First-principles data

Calculations on the 8-formula-unit SrTiO$_3$ perovskite supercell with 1 Ba substituted for Sr and 1 Hf for Ti (one quasi-random cell, stress-free, space group R3) with r2SCAN+rVV10 (remark: not checked against measurements) yield a mean bond length of Sr of 2.742 Å, a shortest bond of Sr of 2.596 Å, an effective coordination number of Sr of 11.1, a largest displacement of Sr from its ideal site of 0.12 Å, a mean bond length of Ba of 2.810 Å and a shortest bond of Ba of 2.718 Å. With r2SCAN+rVV10, we obtain for perovskite SrHfO$_3$:Zn,Nb (1 Zn_Hf + 2 Nb_Hf per 8 f.u.) (most stable configuration found, cell and ions fully relaxed, P-1 symmetry) (remark: not checked against measurements) a mean bond length of Sr of 2.697 Å, a shortest bond of Sr of 2.485 Å, an effective coordination number of Sr of 8.7, a largest displacement of Sr from its ideal site of 0.25 Å, a mean bond length of Zn of 2.103 Å and a shortest bond of Zn of 2.036 Å. Calculations on a Ruddlesden-Popper Sr$_5$Ti$_4$O$_{13}$ supercell (2 f.u.) in which Ba replaces 4 of the Sr atoms (lowest-energy configuration found, zero stress, space group Fmm2) with r2SCAN+rVV10 (remark: not checked against measurements) yield a mean bond length of Sr of 2.686 Å, a shortest bond of Sr of 2.469 Å, an effective coordination number of Sr of 9.6, a largest displacement of Sr from its ideal site of 0.06 Å, a mean bond length of Ba of 2.818 Å and a shortest bond of Ba of 2.762 Å. Calculations on a Ruddlesden-Popper Sr$_5$Ti$_4$O$_{13}$ supercell (2 f.u.) in which Sn replaces 2 of the Ti atoms (lowest arrangement found, stress-free, space group Aea2) with r2SCAN+rVV10 (remark: not checked against measurements; its symmetry isn't settled) yield a mean bond length of Sr of 2.704 Å, a shortest bond of Sr of 2.468 Å, an effective coordination number of Sr of 10.0, a largest displacement of Sr from its ideal site of 0.15 Å, a mean bond length of Ti of 1.957 Å and a shortest bond of Ti of 1.937 Å.